Simulation summary

Measurements on unstrained MoGe2 (phase not stated) find a band gap of 0 eV (metallic, no gap). Within SG4, C11b molybdenum digermanide (-1.2% biaxial strain in the (100) plane) is found to have a calculated band gap of 0.00 eV.